Computed values

| Formula | Space group | Theory | Remark | Result |
|---|---|---|---|---|
| Li2AlF5 | Immm | PBEsol | - | magnetic moment 0.0 μ_B/atom |
| Ca2SbI | R-3m | r²SCAN+rVV10 | - | density ρ 4.00 g/cm^3; energy relative to the most stable decomposition products 14 meV per atom; cohesive energy Ec 3.65 eV atom⁻¹ |
| PdSnSe | P213 | r²SCAN+rVV10 | - | magnetic moment 0.0 μ_B/atom |
| LiAl2 | I41/amd | r2SCAN | - | V/N 16 Å3/atom |
| LiPdCuAu | P4/nmm | r2SCAN | - | V/N 14 Å3/atom |
| PtGeS | Pca21 | an independent-particle absorption spectrum (r²SCAN, shifted to HSE06's gap) | by direct transitions alone, 0.58 eV above the indirect gap | optical absorption edge taken at α = 1 μm⁻¹ 1.96 eV |
| CuPt3O4 | Pm-3n | r2SCAN | - | V/N 12 Å3/atom |
| AuGa4 | Ccce | r2SCAN | - | V/N 18 Å3/atom |